## Rh5CuGa6 (Immm)
r²SCAN results
second-order elastic constant C44: 67.2 GPa
second-order elastic constant C55: 7.1 GPa
second-order elastic constant C66: 79.4 GPa

## MgGeF6 (P312)
r²SCAN results
average QTAIM atomic volume of Mg: 4.6 Å3
average QTAIM atomic volume of Ge: 5.4 Å3
average QTAIM atomic volume of F: 13.0 Å3

## TaFeGe (Pnma)
r²SCAN results
largest magnetic moment from the spin density integrated over an atomic sphere: 2.51 μB
average spin splitting in the highest 1 eV of occupied states: 0.089 eV
splitting between spin-up and spin-down bands averaged over the bottom 1 eV of empty states: 0.060 eV
energy of the lowest competing magnetic order relative to the lowest altermagnetic order: 14 meV per magnetic atom

## Cu₂Sc₂Ge₄O₁₃ (P2₁/m)
r²SCAN+U results
distance to the convex hull: 8 meV per atom
density ρ: 4.52 g/cm^3

## Rb2U2ZrS6 (C2/m)
r²SCAN+rVV10 results
rubidium electric field gradient (V_zz): -5.71 ×10²¹ V/m²
asymmetry parameter of the electric field gradient at Rb: 0.10
Rb quadrupolar coupling magnitude: 18.4 MHz
highest Rb NQR frequency: 9.22 MHz
zirconium electric field gradient (V_zz): -0.64 ×10²¹ V/m²
asymmetry parameter of the electric field gradient at Zr: 0.82

## V₃W (P4/mmm)
r²SCAN results
imaginary part of the interband dielectric function at 0.5 eV: 108
imaginary part of the interband dielectric function at 0.75 eV: 35
imaginary part of the interband dielectric function at 1 eV: 20
imaginary part of the interband dielectric function at 1.25 eV: 19
imaginary part of the interband dielectric function at 1.5 eV: 21
imaginary part of the interband dielectric function at 2 eV: 22

## KNaRuO₄ (P2₁/m)
r²SCAN shifted to the HSE06 gap results
long-wavelength refractive index: 1.86
high-frequency dielectric constant: 3.45
n(589 nm): 1.94
long-wavelength birefringence: 0.099
birefringence Δn at 589 nm: 0.109
direct absorption onset at α = 1 μm⁻¹: 2.68 eV

## SrMgGe (P-62m)
r²SCAN results
theoretical energy gap: 0.00 eV

## Sr4GaAl3 (Pmm2)
r²SCAN results
plasma frequency: 2.78 eV
RMS Fermi velocity: 3.65 ×10⁵ m/s
ρ_0λ product: 25.1 ×10⁻¹⁶ Ω m²
minimum plasma frequency: 1.87 eV
maximum plasma frequency: 3.39 eV
resistivity–mean free path product along the best axis: 16.5 ×10⁻¹⁶ Ω m²

## Sr7CaRh2O12 (R32)
r²SCAN results
shear elastic modulus: 58.6 GPa
tensile modulus: 149 GPa
ν: 0.27
density ρ: 5.49 g/cm^3
bulk modulus B: 108 GPa
universal anisotropic index: 0.20

## Ta2VRh9 (P4/mmm)
r²SCAN results
tantalum electric field gradient (V_zz): -0.51 ×10²¹ V/m²
asymmetry parameter of the electric field gradient at Ta: 0.00
Ta quadrupolar coupling magnitude: 39.2 MHz
highest Ta NQR frequency: 8.40 MHz
vanadium electric field gradient (V_zz): 0.18 ×10²¹ V/m²
asymmetry parameter of the electric field gradient at V: 0.00

## Ag₂HgIBr₃ (Cm)
r²SCAN+rVV10 results
occupation n_4d per Ag atom: 9.9
occupied Ag 4d band center relative to the valence band maximum: -2.62 eV
occupation n_5d per Hg atom: 10
occupied Hg 5d band center relative to the valence band maximum: -6.56 eV
occupation n_5p per I atom: 5.3
occupied I 5p band center relative to the valence band maximum: -2.34 eV

## ScTiRhPt (F-43m)
r²SCAN results
theoretical energy gap: 0.00 eV

## Li2FeSi4O10 (P-1)
r²SCAN+U results
atomic volume: 12.0 Å^3/atom

## K₄Cu₃CdF₁₂ (Im-3m)
r²SCAN results
magnetization: 0.13 T
spin polarisation at the Fermi level: -100 %

## W₂AlSi₃ (P4mm)
r²SCAN results
minimum W–Si interatomic distance: 2.58 Å
minimum Al–Si interatomic distance: 2.65 Å